Formula & System & Functional & Remark & Energy of the activated complex relative to the reactant in the gas phase [eV] & Coverage-induced shift of the transition-state energy from its clean-surface value, both relative to the gas phase [eV] \\
\hline
step in which adsorbed Cu(dmap)2 gives adsorbed Cu(CH3N(CH3)CH2CH(CH2)O)(dmap) and adsorbed H on Al-terminated θ-CuAl2(001) precovered by 2.7 C2H5 per square nanometre & 1.83 nm² cell, dmap: 1-dimethylamino-2-propoxide & r2SCAN+rVV10//rev-vdW-DF2 & the same calculation in rev-vdW-DF2 missed its lab check on clean surfaces' barriers; the surface itself rearranges & -3.55 & -0.45 \\